First-principles data

Q: What does transition-state theory on rev-vdW-DF2//r2SCAN+rVV10 (no better than guessing on published processes) give for the initial uptake of bis(acetylacetonato)dicarbonylruthenium after the inhibitor aniline (100 Pa; a layer with a one-molecule gap in each cell wherever it stays) on clean ruthenium (0001) versus OH-terminated amorphous SiO₂ (4.1 OH/nm²) (precursor at 10 Pa) (remark: this method missed its lab check on sticking probabilities; first steps on ideal surfaces, not a film's selectivity; one patch of a glass that a learned potential made; the slab has a lower form; this approach missed its lab check on selectivity; uptake on Ru(0001) may be too high; uptake on SiO2 is rough)?
A: The log10 of the ratio of the uptake rate on Ru(0001) to that on SiO₂ at 250 °C is 11.5 and the log10 of the ratio of the uptake rate on Ru(0001) to that on SiO₂ at 350 °C is 10.0.

Q: What does DFT (r2SCAN) give for an O atom (bonded to 2 In and 1 Ga; 3.29 Å from the defect) at an O vacancy (charge 0; the missing O was bonded to 1 In and 2 Ga; nearest metals Ga at 2.0 Å, In at 2.0 Å, Ga at 2.7 Å, Ga at 3.2 Å and In at 3.5 Å) in amorphous ternary oxide containing indium and gallium in a mole ratio of 3 to 1 (remark: such values missed their lab check; a learned potential made the glass)?
A: The NQCC C_Q for ¹⁷O is 6.18 MHz and the asymmetry parameter η of the electric field gradient tensor is 0.28.